Calculated properties

| crystal | symmetry | method | calculated band gap (including any spin-orbit correction) minus the self-trapped hole level depth [eV] |
|---|---|---|---|
| TaNbO5 | #62 | derived from HSE06, and from the study of self-trapping (r²SCAN, with the carrier's self-interaction removed), with any spin-orbit correction | 2.01 |
| wolframite-type ScNbO4 | - | derived from HSE06, and from the study of self-trapping (r²SCAN, with the carrier's self-interaction removed), with any spin-orbit correction | 3.47 |
| ZrSiO4 | I41/amd | derived from HSE06, and from the study of self-trapping (r²SCAN, with the carrier's self-interaction removed), with any spin-orbit correction | 5.19 |
| Ga2GeO5 | P-1 | derived from HSE06, and from the study of self-trapping (r²SCAN, with the carrier's self-interaction removed), with any spin-orbit correction | 2.74 |
| Mg2ZnO3 | #164 | derived from HSE06, and from the study of self-trapping (r²SCAN, with the carrier's self-interaction removed), with any spin-orbit correction | 3.49 |
| TeO3 | R-3c | derived from HSE06, and from the study of self-trapping (r²SCAN+rVV10, with the carrier's self-interaction removed), with any spin-orbit correction | 1.59 |
| BaIBr | #62 | derived from HSE06, and from the study of self-trapping (r²SCAN+rVV10, with the carrier's self-interaction removed), with any spin-orbit correction | 2.72 |
| Ti3SnO7 | #4 | derived from HSE06, and from the study of self-trapping (r²SCAN, with the carrier's self-interaction removed), with any spin-orbit correction | 1.03 |
| V2Te2O9 | #43 | derived from HSE06, and from the study of self-trapping (r²SCAN+rVV10, with the carrier's self-interaction removed), with any spin-orbit correction | 2.53 |
| Al5O6(BO3) | #36 | derived from HSE06, and from the study of self-trapping (r²SCAN, with the carrier's self-interaction removed), with any spin-orbit correction | 4.15 |
| beta-NaFeO2-type MgSiN2 | - | derived from HSE06, and from the study of self-trapping (r²SCAN, with the carrier's self-interaction removed), with any spin-orbit correction | 4.81 |
| triclinic Mg2V2O7 | - | derived from HSE06, and from the study of self-trapping (r²SCAN, with the carrier's self-interaction removed), with any spin-orbit correction | 2.42 |
| Zn4Ta2O9 | #165 | derived from HSE06, and from the study of self-trapping (r²SCAN, with the carrier's self-interaction removed), with any spin-orbit correction | 3.88 |
| Al11O15N | P1 | derived from HSE06, and from the study of self-trapping (r²SCAN, with the carrier's self-interaction removed), with any spin-orbit correction | 3.35 |
| ordered Mg0.75Cd0.25O | #215 | derived from HSE06, and from the study of self-trapping (r²SCAN+rVV10, with the carrier's self-interaction removed), with any spin-orbit correction | 2.66 |
| Ti3SnO8 | #10 | derived from HSE06, and from the study of self-trapping (r²SCAN, with the carrier's self-interaction removed), with any spin-orbit correction | 2.28 |